First-principles data

We ran r²SCAN on HSE06 geometries on a complex of Si at the Hf position and W at the Hf position in ordered Hf0.5Zr0.5O2 (Pc, monoclinic) (polar orthorhombic phase, Hf and Zr in alternate (001) planes, charge -1, spin 3/2, about C1 symmetry, nucleus: O with 2 Zr at 2.00 to 2.14 Å and 1 W at 2.06 Å, 2.06 Å from the atom with the most spin) (remark: the sign means little, as η is near 1) and found that its quadrupole coupling eQVzz/h of ¹⁷O is 2.17 MHz.
We ran r²SCAN on HSE06 geometries on K on Ga's site in β-Ga2O3 (C2/m) (charge +1, spin 3/2, on the Ga site with 4 O at a mean 1.84 Å, about C1 symmetry, nucleus: O with 2 Ga at 1.87 to 1.94 Å and 1 K at 2.35 Å, 3.84 Å from the atom with the most spin) (remark: a lower, rearranged state exists) and found that its quadrupole coupling eQVzz/h of ¹⁷O is -10.5 MHz and its net spin on the atom (in its Voronoi cell) is 0.680 electrons.
We ran DD-PBE0 on HSE06 geometries on a complex of W at the Hf position and the O self-interstitial in monoclinic hafnium(IV) oxide (P2_1/c, monoclinic) (charge -1, spin 1/2, about C1 symmetry, nucleus: O with 1 W at 2.05 Å, 2 Hf at 2.06 to 2.09 Å and 1 O at 2.33 Å, 2.05 Å from the atom with the most spin) (remark: the sign means little, as η is near 1) and found that its quadrupole coupling eQVzz/h of ¹⁷O is 3.68 MHz.
When a complex of C at the O position and Zn at the Al position in α-aluminum(III) oxide (R-3c, rhombohedral) (charge 0, spin 1/2, about C1 symmetry, nucleus: O with 3 Al at 1.82 to 2.03 Å and 1 Zn at 2.11 Å, 2.55 Å from the atom with the most spin) is calculated with r²SCAN on HSE06 geometries (remark: this charge is never the stable one), the quadrupole coupling eQVzz/h of ¹⁷O is 1.63 MHz and the net spin on the atom (in its Voronoi cell) is 0.070 electrons.
When Ru on Sn's site in rutile SnO2 (P42/mnm) (charge 0, spin 1, about D2h symmetry, nucleus: O with 1 Ru at 2.01 Å and 2 Sn at 2.07 Å, 2.01 Å from the atom with the most spin, mean of 4 alike) is calculated with r²SCAN on HSE06 geometries, the quadrupole coupling eQVzz/h of ¹⁷O is 5.75 MHz and the net spin on the atom (in its Voronoi cell) is 0.067 electrons.
We ran r²SCAN on HSE06 geometries on Al on Si's site next to interstitial H in ZrSiO4 (I41/amd) (charge -1, spin 1/2, about C1 symmetry, nucleus: O with 1 Si at 1.61 Å and 2 Zr at 2.17 to 2.19 Å, 2.17 Å from the atom with the most spin) (remark: this charge is never the stable one; the sign means little, as η is near 1) and found that its quadrupole coupling eQVzz/h of ¹⁷O is -2.57 MHz.
When Hf on Zr's site next to Y on Zr's site in monoclinic ZrO2 (P21/c) (charge +1, spin 1, about C1 symmetry, nucleus: O with 2 Zr at 2.12 to 2.14 Å, 1 O at 2.26 Å and 1 Y at 2.26 Å, 2.65 Å from the atom with the most spin) is calculated with r²SCAN on HSE06 geometries, the quadrupole coupling eQVzz/h of ¹⁷O is -8.24 MHz and the net spin on the atom (in its Voronoi cell) is 0.461 electrons.
We ran r²SCAN on HSE06 geometries on a complex of B at the Si position and a Na interstitial in alpha-quartz silicon(IV) oxide (charge +1, spin 1/2, about C1 symmetry, nucleus: O with 2 Si at 1.60 to 1.62 Å, 2.5 Å from the atom with the most spin) (remark: not fully relaxed) and found that its quadrupole coupling eQVzz/h of ¹⁷O is -4.47 MHz and its net spin on the atom (in its Voronoi cell) is 0.081 electrons.
When a complex of Zr at the Y position and an O vacancy defect in cubic yttrium sesquioxide (charge 0, spin 1/2, on the Y site with 6 O at a mean 2.28 Å, about C1 symmetry, nucleus: O with 1 Zr at 2.14 Å and 3 Y at 2.24 to 2.30 Å, 2.14 Å from the atom with the most spin) is calculated with r²SCAN on HSE06 geometries (remark: the sign means little, as η is near 1), the quadrupole coupling eQVzz/h of ¹⁷O is -1.32 MHz.
We ran r²SCAN on HSE06 geometries on Mn at the Hf position in HfSiO4 (hafnium(IV) silicate) (I4_1/amd, tetragonal) (charge +1, spin 2, about Cs symmetry, nucleus: O with 1 Si at 1.64 Å, 1 Mn at 1.89 Å and 1 Hf at 2.19 Å, 1.89 Å from the atom with the most spin, mean of 2 alike) (remark: the ground state is unsure; the sign means little, as η is near 1) and found that its quadrupole coupling eQVzz/h of ¹⁷O is 5.21 MHz.
When a complex of F at the O position and Sc at the Mg position in rock salt magnesium monoxide (charge 0, spin 1, about Cs symmetry, nucleus: O with 6 Mg at 2.06 to 2.14 Å, 3.62 Å from the atom with the most spin) is calculated with r²SCAN on HSE06 geometries (remark: the ground state is unsure), the quadrupole coupling eQVzz/h of ¹⁷O is 0.23 MHz and the net spin on the atom (in its Voronoi cell) is 0.052 electrons.
We ran r²SCAN on HSE06 geometries on a complex of Mg at the Zn position and W at the In position in InGaZnO4 (indium gallium zinc oxide) (P2/m, monoclinic) (Ga and Zn ordered in rows, charge +1, spin 1, on the In site with 6 O at a mean 2.19 Å, about C1 symmetry, nucleus: O with 1 W at 2.02 Å, 1 Mg at 2.05 Å and 2 In at 2.20 to 2.26 Å, 2.02 Å from the atom with the most spin) (remark: sensitive to the k-mesh) and found that its quadrupole coupling eQVzz/h of ¹⁷O is 1.77 MHz and its net spin on the atom (in its Voronoi cell) is 0.050 electrons.
We ran r²SCAN on HSE06 geometries on W on Ti's site in rutile TiO2 (P42/mnm) (charge 0, spin 1, about Cs symmetry, nucleus: O with 2 Ti at 1.96 to 2.02 Å and 1 W at 1.98 Å, 3.47 Å from the atom with the most spin, mean of 2 alike) and found that its quadrupole coupling eQVzz/h of ¹⁷O is -1.48 MHz and its net spin on the atom (in its Voronoi cell) is 0.042 electrons.
When Mn at the La position in hexagonal lanthanum sesquioxide (charge -1, spin 5/2, about C3v symmetry, nucleus: O with 1 Mn at 2.15 Å and 3 La at 2.33 Å, 2.15 Å from the atom with the most spin) is calculated with r²SCAN on HSE06 geometries, the quadrupole coupling eQVzz/h of ¹⁷O is -1.81 MHz and the net spin on the atom (in its Voronoi cell) is 0.082 electrons.
When Tc at the Zn position in B4 zinc monoxide (charge +2, spin 1/2, about Cs symmetry, nucleus: O with 3 Zn at 2.02 Å and 1 Tc at 2.09 Å, 2.09 Å from the atom with the most spin) is calculated with PBEsol on HSE06 geometries (remark: the ground state is unsure), the quadrupole coupling eQVzz/h of ¹⁷O is -1.75 MHz and the net spin on the atom (in its Voronoi cell) is 0.043 electrons.
When Au at the Ge position in rutile germanium(IV) oxide (charge 0, spin 1/2, about C2h symmetry, nucleus: O with 2 Ge at 1.86 Å and 1 Au at 1.98 Å, 1.98 Å from the atom with the most spin, mean of 2 alike) is calculated with r²SCAN on HSE06 geometries, the quadrupole coupling eQVzz/h of ¹⁷O is 9.58 MHz and the net spin on the atom (in its Voronoi cell) is 0.045 electrons.
When Co at the Ti position in antiferrodistortive strontium titanium trioxide (charge 0, spin 1/2, about C1 symmetry, nucleus: O with 1 Co at 1.82 Å, 1 Ti at 2.16 Å and 4 Sr at 2.67 to 2.74 Å, 1.82 Å from the atom with the most spin) is calculated with r²SCAN on HSE06 geometries (remark: some of the distortion may be the host's own), the quadrupole coupling eQVzz/h of ¹⁷O is -7.20 MHz and the net spin on the atom (in its Voronoi cell) is 0.096 electrons.